| Compound | Space group | Theory | Remark | Enthalpy of mixing ΔH_mix from the P2/m end members Ba2SrPbTe4 and Ba2SrPbS4 [meV per atom] |
|---|---|---|---|---|
| monoclinic Ba2SrPbTeS3 | Pm | DFT-HSE06 | doubtful: it includes the strain energy of another functional's geometry | 26.78 |